DFT results

Compound; Case; Theory; Remark; Result
amorphous InGaZnO4 with 6.9 OH groups/nm²; "Sn atom (in C3H10NOSn; bonded to O, C and N, and to 2 O of the surface) of the adsorbed product of the step O-SnMe(NMe2)2* + H2O → O-SnMe(NMe2)(OH)* + HNMe2 (earlier: SnMe(NMe2)3 binds at O-H and loses NMe2 as HNMe2), adsorption density 0.86 nm⁻²"; PBEsol ΔSCF on r2SCAN+rVV10 geometries; "not checked against measurements; one small patch, and a learned potential made the glass; the surface is metastable, as it has a lower form; the product may have lower forms"; core-level Sn 3d5/2 binding-energy shift (relative to Sn bonded to 3 N and C in gaseous SnMe(NMe2)3) 0.04 eV
clean, dimerized Si0.5Ge0.5(100) with p(2x2) dimer buckling; "Sn atom (in C6H18N3Sn; bonded to 3 N, and to Ge of the surface) of reacted Sn(NMe2)4 (split into C6H18N3Sn (on Ge and Si) and C2H6N (on Si)), adsorption density 0.82 nm⁻²"; HSE06 ΔSCF on r2SCAN+rVV10 geometries; "not checked against measurements; one random arrangement of the alloy; other products may be lower"; Sn 3d5/2 core-level shift vs. Sn bonded to 4 N in gas-phase tetrakis(dimethylamido)tin -0.18 eV
rutile SnO2(110) bearing terminal and bridging OH at 4.7 and 4.7 nm⁻² respectively; "Sn atom (in C2H8NOSn; bonded to O and N, and to 3 O of the surface) of the adsorbed product of the step (O)2Sn(NMe2)2* + H2O → (O)2Sn(NMe2)(OH)* + HNMe2 (earlier: Sn(NMe2)4 binds at O-H and loses NMe2 as HNMe2, then the grafted group loses NMe2 as HNMe2 to another O-H), adsorption density 0.78 nm⁻²"; PBEsol ΔSCF on r2SCAN+rVV10 geometries; "its lab check passed, but had no case like this; one NMe2 had taken a further hydrogen beforehand, which the equation doesn't show; the product may have lower forms"; Sn 3d5/2 CLS relative to the substrate component 0.42 eV
Si(100)-(2×1), with one F on each dimer atom; Sn atom (bonded to 4 N) of intact adsorbed Sn(NMe2)4, coverage 0.85 per nm²; r2SCAN ΔSCF on r2SCAN+rVV10 geometries; "not checked against measurements; at best metastable, as a reacted form is lower; less sure, as electrons probably drifted into a level that the hole pulls down"; "Sn 3d5/2 core-level shift vs. Sn bonded to 4 N in gas-phase tetrakis(dimethylamido)tin 1.36 eV; final-state (screening) part of the Sn 3d5/2 shift (relative to Sn bonded to 4 N in gaseous Sn(NMe2)4) -1.15 eV"
hydroxylated w-ZnO(10-10), 3.0 OH_t + 3.0 OH_b + 3.0 H2O per nm²; "Sn atom (in C6H18N3Sn; bonded to 3 N, and to 2 O of the surface) of the adsorbed product of the step O-H* + Sn(NMe2)4 → O-Sn(NMe2)3* + HNMe2, adsorption density 0.75 nm⁻²"; HSE06 ΔSCF on r2SCAN+rVV10 geometries; "not checked against measurements; the product may have lower forms"; Sn 3d5/2 core-level shift vs. Sn bonded to 4 N in gas-phase tetrakis(dimethylamido)tin -0.37 eV